1. gaseous GaBr2I, name: dibromoiodogallium: CCSD(T)//ωB97X-D3(BJ) (remark: not checked against measurements; probably a little low, as the bonds to iodine come out too short) EA (vertical) 0.74 eV, vertical electron detachment energy of the anion 3.07 eV
2. SiH$_{3}$ on bare C54-phase TiSi$_{2}$(001), non-dissociative adsorption, θ = 0.64 nm⁻²: optB88-vdW (remark: not checked against measurements; the thin slab distorts; the surface is metastable, as it has a lower form) adsorption energy, negative when adsorption is favourable -2.81 eV
3. diamond cubic Si in Fd-3m, substitutional chlorine dopant, net magnetization 0 μB (q = +1), 1 μB (q = 0): HSE06 hybrid DFT (remark: the spin is unsure; may be a broken-symmetry spin state; such values missed their lab check) luminescence band width at 0 K for capture of a hole by the defect with charge 0 0.08 eV
4. SiClI$_{3}$(a) → SiClI$_{2}$(a) + I(a) on the Si-terminated (111) face of NiSi$_{2}$: r2SCAN+rVV10//rev-vdW-DF2 (remark: the same calculation in rev-vdW-DF2 missed its lab check) intrinsic activation energy of the surface step, from the adsorbed reactant 0.47 eV, apparent activation energy relative to the gas-phase reactant -0.23 eV
5. a-Si$_{3}$N$_{4}$ with an areal density of 4.3 per nm² for NH$_{2}$ and 4.3 per nm² for NH, full inhibitor layer of pinacolborane (bound by HBpin + H* → BC6H12O2* + H2), 1.7 molecules per nm² in a 1.16 nm² surface cell: ωB97M-V//r2SCAN+rVV10 (remark: r2SCAN+rVV10 missed its lab check on layers' densities and losses; one patch of a glass that a learned potential made; the slab has a lower form) mean reaction energy per molecule -1.28 eV, adsorption reaction energy of the weakest-bound molecule in the layer (negative = exothermic) -1.32 eV
6. CHCHC* → CHC* + CH* over the Si-terminated (011) facet of IrSi (b < a < c): r2SCAN+rVV10//rev-vdW-DF2 (remark: the same calculation in rev-vdW-DF2 missed its lab check; the barrier may be far too high, as the path may not begin at the reactant's lowest pose) intrinsic activation energy of the surface step, from the adsorbed reactant 1.89 eV
7. amorphous In-Ga-Zn-O (In:Ga:Zn = 1:3:6), O atom (neighbours Zn at 1.88 Å (which has 3 O), Ga at 1.97 Å (4 O), Zn at 2.04 Å (4 O), Zn at 2.07 Å (4 O); 2.38 Å from the defect) at an O vacancy (charge +2; the missing O was bonded to 1 Ga and 3 Zn; nearest metals Ga at 2.1 Å, Zn at 2.4 Å, Zn at 2.4 Å, Zn at 2.6 Å and Zn at 2.9 Å), 1 eV line broadening, absolute energy scale set by the measured peak of ZnO: r2SCAN with a full core hole (remark: not checked against measurements; a learned potential made the glass; includes a lasting rearrangement of the glass) X-ray absorption cross-section σ at O K-edge peak 1 of 2 1.12 Mb, O K-edge XAS peak cross-section (peak 2 of 2) 1.11 Mb
8. amorphous In-Ga-Zn-O (In:Ga:Zn = 2:1:2), O atom (bonded to 1 In, 1 Ga and 1 Zn; 3.01 Å from the defect) at an O vacancy holding one H (charge +1; as H on metal; the missing O was bonded to 2 In and 2 Zn; nearest metals Zn at 1.8 Å, Zn at 1.9 Å, In at 2.2 Å, In at 2.6 Å and Ga at 3.4 Å): HSE06 on r2SCAN geometries (remark: such values missed their lab check; a learned potential made the glass) C_Q(¹⁷O) 4.90 MHz